Simulation summary

r2SCAN+rVV10 predicts that SnSb4Te7 [No. 11] has an electrons per atom (filled shells, Sn 5s) of 1.9, a band centre from the valence band top (filled shells, Sn 5s) of -6.20 eV, an electrons per atom (filled shells, Sn 5p) of 2.0, an electrons per atom (filled shells, Sb 5s) of 1.9, a band centre from the valence band top (filled shells, Sb 5s) of -9.07 eV and an electrons per atom (filled shells, Sb 5p) of 2.8.